{"compound": "bare (110) face of tungsten", "system": "reaction hexyne → C6H9* + H* (by C-H scission; hexyne = 3-hexyne), 1.13 nm² cell, gas at 10 Pa", "method": "transition-state theory on optB88-vdW//r2SCAN+rVV10", "remark": "r2SCAN+rVV10 missed its lab check on sticking probabilities; assumes that the H is carried off", "log10 of the site-normalized net reaction rate in s⁻¹ at 150 °C, with competing channels neglected": 4.5, "log10 of the site-normalized net reaction rate in s⁻¹ at 250 °C, with competing channels neglected": 4.4, "log10 of the site-normalized net reaction rate in s⁻¹ at 350 °C, with competing channels neglected": 4.4, "log10 of the site-normalized net reaction rate in s⁻¹ at 450 °C, with competing channels neglected": 4.3}
{"compound": "CH3CH2C(O)CCCHCHC* dissociation into CH3CH2C(C)O* and CCHCHC* on Mo(321)", "method": "RPBE//rev-vdW-DF2", "activation energy from the adsorbed reactant [eV]": 1.04}
{"compound": "a-InGaZnO (In:Ga:Zn = 1:3:6)", "system": "Zn atom (bonded to 3 O at 1.84 to 1.92 Å), defect-free, quenched sample 3", "method": "r²SCAN", "remark": "such values missed their lab check; a learned potential made the glass", "C_Q(⁶⁷Zn) [MHz]": 57.6, "asymmetry parameter η of the electric field gradient tensor": 0.17}
{"compound": "NO adsorbed on CoSi(100) exposing both Co and Si atoms", "method": "rev-vdW-DF2", "remark": "this method missed its lab check", "adsorption energy ΔE_ads (exothermic negative) [eV]": -2.54, "formation energy w.r.t. NH3(g) + H2O(g) + H2(g) [eV]": 1.68}
{"compound": "gaseous Si(CF3)4", "system": "name: tetrakis(trifluoromethyl)silane", "method": "binary-encounter-Bethe (BEB) theory on Hartree-Fock orbitals with an ωB97M-V threshold", "remark": "not checked against measurements; its ionization threshold is unsure", "total electron-impact ionization cross section at 200 eV [Å²]": 16.9, "total electron-impact ionization cross section at 500 eV [Å²]": 11.5, "total electron-impact ionization cross section at 1000 eV [Å²]": 7.41}
{"compound": "Si(110) covered with hydrogen except at the reacting site", "system": "band of the bend of H bonded to Ge and Si (mixed with the bend of SiH bonded to three Si; the lower in wavenumber of 2 such; one mode per cell) at the reacting site after the step GeH3* → GeH* + H2(g) (at two bonded surface atoms (Si-GeH3 and Si-H)), 1.3 nm² cell", "method": "GGA-PBEsol", "remark": "not checked against measurements; the product may have lower forms", "infrared intensity I_⊥ (per cell, field perpendicular to the surface plane) [km/mol]": 0.0}
{"compound": "native oxide of molybdenum, modeled as amorphous MoO3 with 4.1 OH per nm²", "system": "reaction SiMe2(NMe2)2 → SiMe2(NMe2)* + NMe2* (SiMe2(NMe2)2 = bis(dimethylamino)dimethylsilane), 1.46 nm² cell", "method": "r2SCAN+rVV10", "remark": "this method missed its lab check on barriers; a structure isn't fully relaxed; an electron probably moves on adsorption; one patch of a glass that a learned potential made; the adsorbed molecule is an ion", "ΔE‡ (from the adsorbed state) [eV]": 1.01}
{"compound": "4H-SiC", "space_group": "#186", "system": "Fe interstitial defect (Fe(i))", "method": "r²SCAN", "remark": "a lower state may be missing", "unpaired electron number in the q = +2 state": 0.0, "unpaired electron number in the q = 0 state": 2, "unpaired electron number in the q = -1 state": 1, "unpaired electron number in the q = -2 state": 0.0, "local magnetic moment on the Fe atom in charge state 0, within its PAW sphere [Bohr magnetons]": 1.48, "local magnetic moment on the Fe atom in charge state -1, within its PAW sphere [Bohr magnetons]": 0.82}
{"compound": "interstitial H in non-crystalline In-Zn oxide of metal ratio In:Zn = 1:5", "system": "150-atom sample no. 6", "method": "HSE06 + transition-state theory with r2SCAN prefactors", "remark": "a learned potential made the glass; the activation energy is too high, to judge by measurements; the highest saddle's energy is only estimated", "activation energy for defect diffusion (charge +1, 100–400 °C) [eV]": 0.91, "log₁₀(D₀ / cm² s⁻¹) for charge state +1, 100–400 °C": -2.1}
{"compound": "perovskite SrHfO3", "system": "(111) film at -2% biaxial strain, space group P21/c, pseudocubic axes a ≤ b ≤ c", "method": "PBEsol on r2SCAN+rVV10 geometries", "remark": "this method missed its lab check", "electronic contribution to the permittivity along a": 4.43, "ε_∞ (E ∥ b)": 4.45, "clamped-ion dielectric constant in the c direction": 4.45}
{"compound": "aqueous half-reaction [CuF2(H2O)4] + e⁻ ⇌ [CuF2]⁻ + 4 H2O", "method": "r2SCAN-D4/SMD//B3LYP-D4 with no outer waters and a literature proton hydration energy", "remark": "the same calculation in ωB97M-V/SMD missed its lab check; the method's mean absolute error on like measurements is 0.26 V", "standard reduction potential vs. SHE [V]": 0.02}
{"compound": "reduced-density amorphous InGaZnO4 (ρ = 5.53 g cm⁻³)", "system": "O atom (bonded to 1 In, 1 Ga and 1 Zn; 2.99 Å from the defect) at interstitial H (charge -1; as a hydroxyl; nearest metals Ga at 2.4 Å, In at 2.6 Å, In at 2.8 Å, Ga at 2.8 Å and In at 2.8 Å)", "method": "LAK on r2SCAN geometries", "remark": "such values missed their lab check; a learned potential made the glass; the structure isn't a minimum in HSE06; metals trap two of the electrons, and in HSE06 such forms are almost never as stable as charge +1; includes a lasting rearrangement of the glass", "¹⁷O QCC (C_Q) [MHz]": 4.46}
{"compound": "Zn at the coincidence heterointerface of Cu(111) on Si-terminated 3C-SiC(111)", "system": "one solute atom per 0.72 nm², matched at 13:9 surface cells, rotated by 13.9°, SiC strained by -1.4% and -1.4%", "method": "RPBE", "remark": "not checked against measurements; an idealized interface, with no sites tried inside the SiC", "E_seg at the most favorable segregation site, relative to a substitutional site in bulk Cu (negative if bound) [eV]": -0.02}
{"compound": "alpha-quartz SiO2", "space_group": "P3221", "system": "Mg on Si's site next to a vacancy of O, charge -1, spin 1/2, about C1 symmetry, nucleus: O with 1 Si at 1.56 Å and 1 Mg at 1.84 Å, 3.38 Å from the atom with the most spin", "method": "HSE", "p contribution to the site's PAW-sphere spin magnetisation [electrons]": 0.014}
{"compound": "diamond-cubic Ge", "space_group": "#227", "system": "Mn interstitial defect (Mn(i)), in the lowest form on its migration path", "method": "r²SCAN", "remark": "this method missed its lab check", "triply degenerate eigenvalue of the elastic dipole tensor (q = +2, E_F = E_v, > 0 for dilatation of the crystal) [eV]": 7.3}
{"compound": "Sn(OH)3(OIn(OH)2(H2O)) → Sn(OH)3(OP(O)(OH)2) step in water (H3PO4 consumed, In(OH)3(H2O) produced)", "system": "undissociated molecules at 1 mol/L in pure water, no explicit solvent", "method": "r2SCAN-D4/SMD//B3LYP-D4", "remark": "checked against only a few measurements", "G(products) − G(reactants) at 25 °C [kJ mol⁻¹]": -1.7}
{"compound": "non-crystalline Ga2O3", "system": "Ga atom (neighbours O at 1.87, 1.89 and 1.90 Å; H at 1.53 Å; nearest metal Ga at 3.04 Å; 1.53 Å from the defect) at interstitial H (charge -1; as H on metal; nearest metals Ga at 1.5 Å, Ga at 3.0 Å, Ga at 3.1 Å, Ga at 3.1 Å and Ga at 3.2 Å)", "method": "LAK on r2SCAN geometries", "remark": "such values missed their lab check; a learned potential made the glass; usually not the lowest form at this charge", "⁷¹Ga quadrupole coupling constant (C_Q) [MHz]": -32.8, "asymmetry parameter η of the electric field gradient tensor": 0.10}
{"compound": "WSi2", "space_group": "#139", "system": "W-site Ni (Ni(W)), rich limits set by the pure elements or spontaneous vacancies, ignoring other compounds", "method": "RPBE on r2SCAN geometries", "remark": "not checked against measurements; may not be converged with the cell's size", "Ni impurity formation energy in the W-rich limit, referenced to bulk Ni [eV]": 1.60, "Ni impurity formation energy in the Si-rich limit, referenced to bulk Ni [eV]": 0.69}
{"compound": "solid CH3GeNO (SMILES O=C=[N][GeH3])", "system": "molecular crystal, space group Pnma, 4 formula units per primitive cell", "method": "rev-vdW-DF2", "mean r(Ge–N) [Å]": 1.892, "shortest intermolecular Ge···N distance [Å]": 2.95, "shortest intermolecular Ge···C distance [Å]": 3.44, "shortest intermolecular Ge···Ge distance [Å]": 4.06}
{"compound": "polar orthorhombic (Pca21) Hf0.5Zr0.5O2 with Er on 6.25% of the cation sites and compensating vacancies on 1.56% of the O sites", "system": "stress-free, one quasi-random Hf15Zr15Er2O63 cell", "method": "GGA-PBEsol", "remark": "not checked against measurements", "mean optical dielectric constant": 5.25}
{"compound": "reaction Nb(OH)4⁺(g) → Nb(OH)3(g) + OH⁺(g)", "method": "ωB97M-V//ωB97X-D3(BJ)", "remark": "not checked against measurements; a ground state's spin is unsure", "dissociation energy (T = 0 K) [eV]": 11.57}
{"compound": "HfC", "space_group": "#225", "system": "neutral Hf vacancy defect (Vac(Hf)), reconstructed, with host C displaced off the lattice sites, removed Hf referred to the pure element", "method": "PBEsol on rescaled r2SCAN geometries", "remark": "not checked against measurements", "ΔE_f [eV]": 9.00}
{"compound": "ordered Ge0.25Si0.75", "space_group": "#115", "system": "Ge-site Pd (Pd(Ge)), an ordered alloy", "method": "HSE", "d_NN(Pd–Si) at q = +1 [Å]": 2.36, "Pd off-site displacement, q = +1 [Å]": 0.06, "d_NN(Pd–Si) at q = 0 [Å]": 2.35, "Pd off-site displacement, q = 0 [Å]": 0.05, "d_NN(Pd–Si) at q = -1 [Å]": 2.33, "Pd off-site displacement, q = -1 [Å]": 0.03}
{"compound": "Al3Sc", "space_group": "#221", "system": "zinc impurity atoms dissolved, rich limits set by the pure elements or spontaneous vacancies, ignoring other compounds", "method": "optB86b-vdW on r2SCAN geometries", "remark": "the same calculation in r2SCAN missed its lab check", "equilibrium E_a for Al-vacancy-assisted diffusion from the ground-state site, Al-rich [eV]": 2.45, "equilibrium activation energy Q for diffusion via Al vacancies in the Sc-rich limit, measured from its lowest-energy site [eV]": 1.81}
{"compound": "the asymmetric 78° grain boundary (1 -2 11)/(6 1 -11) in Os2Al3-type Ru2Al3", "method": "LAK + Landauer transport", "remark": "the same calculation in r2SCAN missed its lab check on pure metals' clean boundaries; a form of nearly equal energy has another resistance", "resistance–area product (RA) [fΩ m²]": 4.15, "mean electron reflectivity seen from the (1 -2 11) grain [%]": 61.8, "mean electron reflectivity seen from the (6 1 -11) grain [%]": 66.8, "specific Landauer conductance (per unit area) [×10¹⁵ S/m²]": 0.1549}
{"compound": "ZrCp(NMe2)3 adsorbed on bare Cu2O(111)", "system": "coverage 0.81 per nm², intact", "method": "HSE06-D3//r2SCAN+rVV10", "remark": "not checked against measurements; partly dissociated, with a bond stretched by over 18%; distant slab atoms move, so it may depend on the cell's size; the surface is metastable, as it has a lower form", "adsorbate binding energy E_b (more negative = stronger binding) [eV]": -3.44}
{"compound": "Mo2N", "space_group": "#141", "system": "interstitial Cu diffusion", "method": "optB86b-vdW on r2SCAN geometries", "remark": "not checked against measurements; the host's order may not be its lowest; the perfect host can distort, which makes this less sure; a lower, rearranged form of the interstitial may be missing", "barrier to long-range 3D migration [eV]": 2.44, "E_sol of Cu at the highest saddle point (μ_Cu = E_bulk) [eV]": 5.17}
{"compound": "XeF2 adsorbate on a fluorinated α-Al2O3(0001) slab, 15.3 bridging F atoms/nm²", "system": "coverage 0.73 per nm², intact", "method": "r2SCAN+rVV10", "remark": "not checked against measurements", "adsorbate binding energy E_b (more negative = stronger binding) [eV]": -0.27}
{"compound": "Si32C16O48H32 supercell representing OSG (SiCOH) with one CH2 bridge per three oxygen bridges", "system": "one CH4 molecule, at one cell's bottleneck, centred 1.63 Å from the nearest atom of the undisturbed glass, closest contact H to H 1.97 Å", "method": "PBE0-D3(BJ) on r2SCAN+rVV10 geometries", "remark": "not checked against measurements; the glass is a bond-switching model; one of the path's saddles is unconfirmed, so the barrier may be too low", "E_a for permeation (highest transition state on the easiest route through the glass vs. the free gas) [eV]": 0.35, "migration barrier from the lowest-energy site to the highest saddle point on the most favorable path through the glass [eV]": 0.67}
{"compound": "4H-SiC slab with SiO2-covered polar surfaces", "system": "C atom (bonded to 1 C at 1.30 Å and 2 Si at 1.83 Å; bonded to the added C; 6.1 Å into the 4H-SiC from the interface at the C face (000-1) of 4H-SiC) at interstitial C (charge +1; spin moment 1 μB; 5.3 Å into the 4H-SiC from the interface at the C face (000-1) of 4H-SiC) in a stack", "method": "PBEsol ΔSCF on HSE06 geometries", "remark": "atoms' shifts narrowly missed their lab check; one small model of the interface; includes a move of the unpaired electrons, which photoemission may not show", "contribution of final-state screening to the carbon 1s XPS shift compared with the same atom without the defect [eV]": -0.66}
{"compound": "vapor-phase conversion of HfF4 and SiH2Cl2 into HfClF3 and SiH2ClF by exchange of ligands", "method": "PW6B95-D3(BJ)//ωB97X-D3(BJ)", "remark": "not checked against measurements", "enthalpy of reaction at 298 K [kJ mol⁻¹]": -23.2}
{"compound": "gas-phase dissociative electron attachment e⁻ + Ru(allyl)Cl(CO)2 → Ru(allyl)(CO)2 + Cl⁻", "method": "ωB97M-V//ωB97X-D3(BJ)", "remark": "not checked against measurements", "thermochemical onset at 0 K [eV]": -0.51}